Si–Si cleavage step in silicon wet etching by aqueous HF<sub>2</sub>⁻ with NH<sub>4</sub>⁺ (cluster model SiH<sub>2</sub>(OH)-SiH<sub>3</sub>), 3 extra explicit H2O, [preassociated etchant] = 1 M, associative alternative to the lowest-energy path found by r²SCAN-D4/SMD//B3LYP-D4 (remark: this method missed its lab check) → activation free energy at 25 °C (largest rise from the reactants or any earlier minimum) 82.5 kJ mol⁻¹
*CH<sub>3</sub>CH(CH<sub>3</sub>)OH → *CH<sub>3</sub>C(CH<sub>3</sub>)OH + *H on CH<sub>2</sub>CHCHCH<sub>2</sub>*-precovered Ru(0001), 2.0 CH<sub>2</sub>CHCHCH<sub>2</sub>* nm⁻², A = 1.02 nm² by RPBE//rev-vdW-DF2 → change in apparent activation energy relative to the clean surface, both measured from the gas phase 0.49 eV
Mg-substituted polar orthorhombic Hf<sub>0.75</sub>Zr<sub>0.25</sub>O<sub>2</sub> with Mg on 3.12% of cation sites and 1.56% of the O sites vacant to compensate it, unstressed, disorder represented by a single Hf<sub>23</sub>Zr<sub>8</sub>MgO<sub>63</sub> quasirandom cell by PBEsol → average low-frequency dielectric constant at constant strain 23.0, ε<sub>11</sub>^S (static, a = long axis) 20.4, ε<sub>22</sub>(0), electronic plus ionic, at fixed strain 24.9, ε<sub>cc</sub>(0) at fixed strain, c being the polar axis 23.9
gold (Au) (Fm-3m, cubic), substitutional V (Au site) at the 1/2⟨110⟩ dislocation of 60° character, dislocation with b = 1/2⟨110⟩ lying along ⟨110⟩ in the (111) slip plane, defect–image distance 8.7 Å along the line by r²SCAN on PBEsol geometries (remark: this method missed its lab check in other metals; only the best place tried, as it's hardly bound or is repelled) → defect–dislocation interaction energy, with attraction counted as positive 0.00 eV
B1 magnesium oxide, F on the O site complexed with B on the Mg site (F<sub>O</sub>–B<sub>Mg</sub>), charge 0, atom: O with 1 B at 1.46 Å and 5 Mg at 2.06 to 2.33 Å, 1.5 Å from the defect by r²SCAN ΔSCF (remark: such values missed their lab check) → O 1s core-level shift relative to the perfect crystal 1.20 eV, initial-state component of the oxygen 1s XPS chemical shift, referenced to the defect-free host 1.34 eV, core-hole screening component of the oxygen 1s XPS chemical shift vs. the defect-free crystal -0.14 eV
an O vacancy in amorphous Ga-Sn oxide (Ga:Sn = 1:1), mean over sites by r2SCAN (remark: a learned potential made the glass; probably too shallow; leaves out levels buried in the valence band, so may be too shallow; some of its traps are shallow in r2SCAN, and may ionise in a larger cell) → filled Kohn-Sham defect level relative to the conduction band minimum, charge 0 -1.06 eV
cubic cadmium telluride, interstitial H atom complexed with Ag on the Cd site (H<sub>i</sub>–Ag<sub>Cd</sub>), charge 0, atom: Ag with 1 H at 2.06 Å and 3 Te at 2.72 Å, part of the defect by HSE06 ΔSCF on r²SCAN geometries (remark: such values missed their lab check, which had only other elements) → Ag 3d core-level shift with respect to Ag_Cd in the -1 charge state 0.79 eV
β-silicon nitride, Si-on-N antisite complexed with O on the N site (Si<sub>N</sub>–O<sub>N</sub>), charge -1, spin 1/2, on the N site with 3 Si at a mean 1.74 Å and the N site with 3 Si at a mean 1.74 Å, about C1 symmetry, nucleus: Si with 3 N at 1.74 to 1.78 Å and 1 Si at 2.19 Å, 4.72 Å from the atom with the most spin by PBEsol on HSE06 geometries → Voronoi atomic spin population ρ 0.119 electrons
α-quartz SiO<sub>2</sub>(10-10) surface with 7.6 vicinal Si-OH groups per nm², etch step (*O)2SiF2 + HF(g) + NH3(g) → (*O)SiF3 + *OH + NH3(g) (HF breaking the Si-O back bond, with NH3 as the proton's relay; once the site has reacted with 1 HF), in-plane cell area of 1.31 nm² by rev-vdW-DF2//r²SCAN+rVV10 (remark: r2SCAN+rVV10 missed its lab check on barriers; a lower path may exist; a proton is already shared or passed in the adsorbed state) → activation energy from the adsorbed state 1.10 eV
amorphous 5:1:3 indium-gallium-zinc oxide, Zn atom (bonded to 5 O at 2.00 to 2.17 Å), quenched, defect-free, sample ID 6 by r2SCAN (remark: such values missed their lab check; a learned potential made the glass) → nuclear quadrupole coupling constant C_Q of ⁶⁷Zn -11.3 MHz, asymmetry parameter of the nuclear quadrupole interaction 0.81
scandium and phosphorus co-doped HfO<sub>2</sub>, antipolar orthorhombic phase (Pbca), at 6.25% and 6.25% of cation sites, respectively, unstressed, disorder represented by a single Hf<sub>28</sub>Sc<sub>2</sub>P<sub>2</sub>O<sub>64</sub> quasirandom cell by r²SCAN+rVV10 → Q<sub>Bader</sub>(Sc), mean 2.13 e, Q<sub>Bader</sub>(Hf), mean 2.73 e, Q<sub>Bader</sub>(P), mean 3.83 e, Q<sub>Bader</sub>(O), mean -1.38 e
clean W(100) surface, one impact of a neutral 25 eV He atom, normal incidence, impact line 1.86 Å from one top W atom and 1.91 Å from another top W atom, slab at 0 K by RPBE on r²SCAN geometries (remark: not checked against measurements; one trajectory, not a mean) → long-term energy change, relaxed He-bearing slab and sputtered species at rest, relative to the intact slab plus the free He projectile 6.54 eV
indium phosphide (InP) (F-43m, cubic), Ni_In at the In core of the 90° Shockley partial dislocation, Burgers vector 1/6⟨112⟩, line along ⟨110⟩, glide plane (111), core structure: glide set, with the double-period reconstruction, one defect per 16.7 Å of line by HSE06 on r²SCAN geometries (remark: the same calculation in r2SCAN missed its lab check in Si; includes the potential of a charged line, which depends on the cell) → segregation energy to the dislocation with E<sub>F</sub> at VBM + 0.82 eV, sign chosen so that positive means attraction 0.88 eV, segregation energy to the dislocation with E<sub>F</sub> at VBM + 1.35 eV, sign chosen so that positive means attraction 0.18 eV
wurtzite gallium nitride (P6<sub>3</sub>mc, hexagonal), vacancy on the Ga sublattice complexed with Be on the Ga site (V<sub>Ga</sub>–Be<sub>Ga</sub>), net spin moment: 3 μB for charge -1, 2 μB for charge -2, metastable defect configuration for charge -2 by HISS + one-dimensional multiphonon theory with HSE06 coupling (remark: the spin is unsure; from an extrapolated curve; other routes probably dominate; such values missed their lab check badly, and real capture can be far faster) → direct MPE hole capture cross section at 300 K (initial charge -2) 4.7e-21 cm²
NiSi<sub>2</sub>(111)/α-quartz SiO<sub>2</sub>(0001) coincidence interface with Si and O terminations respectively, Mn on a Si site, solute at an Si site, 3.5 Å from the interface plane, 0.88 nm² of interface per solute atom, matching 7:4 surface unit cells, rotated 19.1°, SiO<sub>2</sub> at 2.4% and 2.4% strain by r2SCAN (remark: not checked against measurements; an idealized interface, with no sites tried inside the SiO2; the partner has distorted) → energy change on moving the solute from a substitutional site in bulk NiSi<sub>2</sub> to the segregation site 0.54 eV
rock-salt lead selenide, interstitial K atom (K<sub>i</sub>) by r²SCAN+rVV10 with HSE06 band edges (remark: a lower state may be missing; the guest may have taken a host atom's site; this method missed its lab check) → highest stable defect charge state 1 e
Pd (Fm-3m), interstitial F, under 1 bar of F2, if no compound forms by RPBE on rescaled r²SCAN geometries (remark: not checked against measurements; run without spin, though r2SCAN would give the crystal moments) → log₁₀ solubility of F (F/host atomic ratio) at 100 °C -22.7, log₁₀ solubility of F (F/host atomic ratio) at 400 °C -14.3, log₁₀ solubility of F (F/host atomic ratio) at 800 °C -10.4
zinc and zirconium co-doped AlN, hexagonal BN-like polymorph with planarity enforced, 8.33% and 8.33% of cation sites respectively, on a wurtzite-phase (0001) template at -3% epitaxial strain, single quasirandom Al<sub>40</sub>Zn<sub>4</sub>Zr<sub>4</sub>N<sub>48</sub> supercell by r2SCAN (remark: the same calculation in HSE06 missed its lab check) → theoretical electronic band gap (counting any defect levels) 2.47 eV
pristine rutile SnO<sub>2</sub>(110), surface Sn atom (bonded to 5 O, and to O of the adsorbate; 1.4 Å below the adsorbate-free surface's top heavy atom; one of 2 alike) beside reacted acetylacetone (enol) (split into C5H7O2 (on Sn) and H (on O)), areal coverage of 0.78 per square nanometer by PBEsol ΔSCF on r²SCAN+rVV10 geometries (remark: its lab check passed, but had no case like this; its calibration, in a metal, may not carry over; other products may be lower) → E<sub>B</sub>(Sn 3d5/2) (adsorbate-free surface E<sub>vac</sub> = 0, calibrated to one experimental line) 492.79 eV
amorphous 1:1:2 indium-gallium-zinc oxide, O atom (neighbours Ga at 1.82 Å (which has 3 O), Zn at 1.96 Å (4 O), In at 2.02 Å (4 O); 2.8 Å from the defect) at an O vacancy with one H 2.2 Å away (charge 0; as H on metal; the missing O was bonded to 2 Ga and 1 Zn; the metals nearest to the vacant site are Ga at 1.9 Å, Zn at 2.5 Å, Ga at 2.7 Å, Zn at 3.1 Å and Zn at 3.2 Å) by LAK on r²SCAN geometries (remark: not checked against measurements; a learned potential made the glass; this form is never the stable one in HSE06) → oxygen-17 isotropic hyperfine coupling (HFC) -45.3 MHz, smallest-magnitude principal component of the oxygen-17 hyperfine interaction -34.6 MHz, ¹⁷O hyperfine tensor eigenvalue of second-largest magnitude -35.5 MHz, largest-magnitude principal value of the ¹⁷O hyperfine tensor -65.9 MHz
bare TiN(100) following iodine adsorption, 8.4 × 10¹⁴ cm⁻² I added, removal of one surface atom as TiI4(g), cell area 0.71 nm² by r²SCAN+rVV10 (remark: not checked against measurements; an upper bound) → removal energy of the most easily removed site found, with surface species providing any ligands 3.08 eV
freestanding (001)-oriented ZrO<sub>2</sub> thin film 3 cation layers thick, cut from the ferroelectric orthorhombic Pca2_1 phase, polar axis [001], no adsorbates by r²SCAN+rVV10 (remark: not checked against measurements; it may have no barrier to the lower form; only metastable) → average bond length of 2-fold coordinated O at the positive polar surface 2.00 Å, average Bader charge of O_2c on the P+ surface -1.29 e, average bond length of 4-fold coordinated O at the positive polar surface 2.27 Å, average Bader charge of O_4c on the P+ surface -1.39 e
a-GeSe<sub>2</sub>, reaction Ge-Se + NH3 → Ge-NH2 + H-Se of one molecule with one Ge-Se bond, representative scissile bond of 2.4 Å, attacked Ge center 4-fold coordinated by Se, departing Se 2-fold by Ge with a bond angle of 101° by rev-vdW-DF2 on r²SCAN+rVV10 geometries (remark: the same calculation in r2SCAN+rVV10 missed its lab check on reaction energies; a learned potential made the glass) → energy of reaction from the separated gas molecule and glass, negative when energetically favored 0.96 eV
H transfer to the surface, SiHOC(CH<sub>3</sub>)(CHC(CH<sub>3</sub>)(O))* → SiOC(CH<sub>3</sub>)(CHC(CH<sub>3</sub>)(O))* + H*, on Co/Si-terminated CoSi<sub>2</sub>(110) by rev-vdW-DF2 (remark: this method missed its lab check) → transition-state energy relative to the adsorbed reactant 0.49 eV
β-ZrF<sub>4</sub>(100) with one ZrF<sub>4</sub> adunit, ligand transfer F* + SiCl4 → Cl* + SiFCl3, which hands Cl to the added Zr atom (originally bonded to 6 F; already with 2 Cl in place of as many F), cell area 1.54 nm² by rev-vdW-DF2//r²SCAN+rVV10 (remark: r2SCAN+rVV10 missed its lab check on barriers) → activation energy from the adsorbed state 0.82 eV, transition-state energy vs. reactants at infinite separation 0.44 eV, E<sub>TS</sub> − E<sub>products</sub>(ads) 0.36 eV
Ge(100)-(2×1), with one H on each dimer atom, etch step F2(g) → F (on a further Ge and a further Ge) + F (on the site's neighbour Ge), with the surface's Ge-Ge parted (the first reaction of F2 near the Ge-Ge back bond of (*Ge)2(*GeH)GeF), 1.28 nm² cell by r²SCAN+rVV10 → change in zero-point energy from the separated reactants to the product 0.03 eV
α-Al2O3 (R-3c), Cl on O's site next to Hf on Al's site, charge +1, spin 1/2, about C1 symmetry, nucleus: Hf with 5 O at 2.00 to 2.22 Å and 1 Cl at 2.37 Å, part of the defect and with the most spin by PBEsol on HSE06 geometries → Voronoi atomic spin population ρ 0.579 electrons
a-Ga-Zn-O (cation ratio Ga:Zn = 1:2), O atom (bonded to 1 Ga and 2 Zn; 3.24 Å from the defect) at an O vacancy holding one H (charge +1; as H on metal; the missing O was bonded to 1 Ga and 3 Zn; nearest metals Ga at 1.8 Å, Zn at 2.0 Å, Zn at 2.3 Å, Zn at 3.1 Å and Ga at 3.4 Å) by LAK on r²SCAN geometries (remark: such values missed their lab check; a learned potential made the glass; includes a lasting rearrangement of the glass) → ¹⁷O quadrupolar coupling constant C_Q 6.19 MHz
conversion of adsorbed RhHF<sub>5</sub> and adsorbed hydrogen into adsorbed RhF<sub>5</sub> and adsorbed H<sub>2</sub> on Rh(111) by rev-vdW-DF2 (remark: this method missed its lab check; the path's real top is probably higher; probably too high; only an estimate, as no saddle converged) → barrier height from the separately adsorbed reactants 0.41 eV
an O vacancy with added F near the interface of SiO2 on the polar faces of GaN, 1.2 Å into the amorphous SiO2 from interface 1, the Ga face, (0001), of GaN against SiO2 by TASK (remark: one site in one model; a metastable level in HSE06; the same calculation in HSE06 missed its lab check) → ε(+1/0) − E<sub>VBM</sub>, GaN 2.54 eV
clean Si(001)-2×1, band of the Ge-H stretch of GeH2 bonded to Ge (one mode per cell) at the reacting site after the step Ge2H6(g) → Ge2H5* + H* (at the two atoms of one dimer (bare Ge and bare Ge)), 2.4 nm² cell by rev-vdW-DF2 (remark: the product may have lower forms) → average length of the bonds undergoing the stretching vibration 1.549 Å
gallium antimonide-I, interstitial H atom complexed with a vacancy on the Sb sublattice (H<sub>i</sub>–V<sub>Sb</sub>), charge 0, atom: Sb with 4 Ga at 2.61 to 2.69 Å, 4.4 Å from the defect by PBEsol ΔSCF on r²SCAN geometries (remark: such values missed their lab check, which had only other elements; one k-point can split like atoms by about 0.3 eV) → Sb 3d core-level shift relative to the perfect crystal 0.10 eV